Computed values

Crystal  Space group  Case  Method  Ionization potential [eV]
Al3As2Sb  I-4m2  (100) slab, t_film = 4.2 Å  PBEsol  5.06
CdZn2O3  C2  (100) slab, t_film = 10.2 Å  PBE  5.63